DFT results

Compound, Symmetry, Case, Method, Remark, Isotropic ¹¹B hyperfine coupling a [MHz], Axial ¹¹B hyperfine coupling b (A∥ = a + 2b) [MHz]
BN, F-43m, "Si on B's site next to a vacancy of B, charge 0, spin 1, about Cs symmetry, nucleus: B with 4 N at 1.51 to 1.58 Å, 4.1 Å from the atom with the most spin, mean of 2 alike", r²SCAN on HSE06 geometries, in a test radical the isotropic part was over 25% off the all-electron value, -7.49, 1.20